crystal, case, theory, remark, result
amorphous InGaZnO4 with 6.9 OH per nm², "Ta atom (in C8H20N2OTa; bonded to 2 N and O, and to 3 O of the surface) of the adsorbed product of the step O-Ta(NtBu)(NEt2)2* + H2O → O-Ta(NtBu)(NEt2)(OH)* + HNEt2 (earlier: Ta(NtBu)(NEt2)3 binds at O-H and loses NEt2 as HNEt2), coverage 0.86 per nm²", PBEsol ΔSCF on r2SCAN+rVV10 geometries, "not checked against measurements; one small patch, and a learned potential made the glass; the surface is metastable, as it has a lower form; the product may have lower forms; less sure for a transition metal in a compound", core-level Ta 4f7/2 binding-energy shift (relative to Ta bonded to 4 N in gaseous Ta(NtBu)(NEt2)3) 0.05 eV
non-crystalline Ta₂O₅ carrying 4.7 OH per nm² of surface, "surface Ta atom (bonded to 5 O, and to Br of the adsorbate; 1.9 Å below the adsorbate-free surface's top heavy atom) beside reacted HBr (split into Br (on Ta) and H (on O)), θ = 0.79 nm⁻²", r2SCAN ΔSCF on r2SCAN+rVV10 geometries, "its lab check passed, but had no case like this; one small patch, and a learned potential made the glass; the surface is metastable, as it has a lower form; other products may be lower; less sure for a transition metal in a compound", Ta 4f7/2 binding energy shift relative to the substrate peak -0.01 eV; initial-state term of ΔEB(Ta 4f7/2) relative to the substrate line -0.08 eV; Ta 4f7/2 final-state shift vs. the substrate line 0.07 eV
"bare cubic TaN(100), distorted", "surface Ta atom (bonded to 5 N, and to Cl and W of the adsorbate; 0.4 Å below the adsorbate-free surface's top heavy atom; one of 2 alike) beside intact adsorbed WCl5, coverage 0.65 per nm²", PBEsol ΔSCF on r2SCAN+rVV10 geometries, "its lab check passed, but had no case like this; the thin slab distorts; the surface is metastable, as it has a lower form; the slab is probably too thin, so it may be 0.4 eV off", Ta 4f7/2 binding energy shift relative to the substrate peak -0.03 eV
β-Si₃N₄(0001) surface with 6.0 NH₂ and 6.0 NH groups per nm², "Ta atom (in C8H21N3Ta; bonded to 3 N, and to N of the surface) of the adsorbed product of the step N-Ta(NtBu)(NEt2)2* + NH3 → N-Ta(NtBu)(NH2)(NEt2)* + HNEt2 (earlier: Ta(NtBu)(NEt2)3 binds at N-H and loses NEt2 as HNEt2), θ = 0.67 nm⁻²", HSE06 ΔSCF on r2SCAN+rVV10 geometries, not checked against measurements; the product may have lower forms; less sure for a transition metal in a compound, core-level Ta 4f7/2 binding-energy shift (relative to Ta bonded to 4 N in gaseous Ta(NtBu)(NEt2)3) -0.41 eV
"hydroxylated anatase TiO2(001), with 4.7 terminal OH per nm²", "Ta atom (in C10H31N5Ta; bonded to 5 N, and to O of the surface) of reacted Ta(NMe2)5 (turned into C10H31N5Ta (with H from the slab, on O)), coverage 0.78 per nm²", HSE06 ΔSCF on r2SCAN+rVV10 geometries, not checked against measurements; the real surface's full reconstruction is left out; other products may be lower; less sure for a transition metal in a compound, core-level Ta 4f7/2 binding-energy shift relative to Ta bonded to 5 N in gaseous Ta(NMe2)5 0.49 eV